Calculated properties

With r²SCAN, we obtain for tetragonal intermetallic LaAg2In2 (#139) a crystal density of 7.840 g cm⁻³, an average nearest-neighbor distance ⟨dNN⟩ of 2.918 Å, a lattice parameter a of 4.721 Å, a unit cell dimension c of 11.10 Å and a mean interatomic distance between indium and its 5 nearest neighbouring atoms of 2.746 Å.
Calculations on monoclinic ordered Hf0.5Ti0.5Ag (#11) (4 + 4 superlattice) with r²SCAN yield a calculated bandgap of 0.0 eV.
Calculations on cubic intermetallic RhAl2 (#225) with WC yield a volume of 17 Å^3/atom.
Calculations on tetragonal intermetallic Ti2Co4IrPt (#123) (1 + 1 superlattice) with HSE (remark: doubtful: it includes the strain energy of another functional's geometry) yield a ΔEf of -0.2 eV per atom.
With PET-MAD-S 1.6 (machine-learned potential), we obtain for Ta5V5Ru2 (Pmma) (2 + 2 superlattice) a volume of 15 Å^3/atom.
Calculations on tetragonal CuDyOSe (#129) with r²SCAN yield a ΔEf of -2.1 eV per atom.
Calculations on orthorhombic ordered In2Se0.5S0.5 (#38) with HSE yield a volume of 26 Å^3/atom.
Calculations on cubic intermetallic WV4Al (#216) with MACE-MPA-0 (machine-learned potential) yield a modulus of rigidity (Hill average) of 57.27 GPa, a Young's modulus E in the Hill approximation of 156.2 GPa, an elastic stiffness c11 of 259.1 GPa, an elastic stiffness c12 of 156.0 GPa, an elastic stiffness c44 of 61.45 GPa and a maximum zone-centre vibrational frequency of the computational cell of 227.1 cm^-1.
With r²SCAN, we obtain for tetragonal vanadium digermanide (#139) a DOS near EF (about ±0.4 eV) of 0.446 states/eV per atom.
Calculations on Fe4Co2SiGe (P-4m2) (1 + 1 superlattice) with PBEsol+DMFT yield a calculated bandgap of 0.0 eV.
With v2-sregTM, we obtain for rock salt zinc(II) selenide a DOS near EF (about ±0.4 eV) of 0.314 states/eV per atom.
Calculations on rock salt lanthanum nitride (#225) with HSE yield a calculated bandgap of 0.8 eV.